First-principles data

compound  method  valence offset (film less substrate) [eV]  conduction offset (film less substrate) [eV]
cubic ZnSe(110) covered by rhombohedral CaSnF6(01-12)  r2SCAN+rVV10 with HSE06 band edges  -5.49  0.138